Calculated properties

Within r2SCAN, diffusion of interstitial Pd in Ta (space group Im-3m, no. 229) (remark: not checked against measurements) is found to have a solution energy at the highest saddle (against bulk Pd) of 3.41 eV.

Diffusion of interstitial Zn in W (space group Pm-3n, no. 223) was studied in optB86b-vdW on r²SCAN geometries (remark: not checked against measurements), where its solution energy at the highest saddle (against bulk Zn) equals 6.88 eV.

Within r2SCAN, diffusion of interstitial Na in zirconium boride (ZrB2) (space group P6/mmm, no. 191) (remark: not checked against measurements; may not be converged with the cell's size) is found to have a solution energy at the highest saddle (against bulk Na) of 12.28 eV.

Within PBEsol on r²SCAN geometries, diffusion of interstitial W in tantalum nitride (TaN) (space group P-62m, no. 189) (remark: not checked against measurements; may not be converged with the cell's size) is found to have a solution energy at the highest saddle (against bulk W) of 12.33 eV.

Within PBEsol on r²SCAN geometries, Pd migration by the interstitial mechanism in Zr (space group P63/mmc) (remark: not checked against measurements) is found to have a solution energy at the highest saddle (against bulk Pd) of 0.98 eV.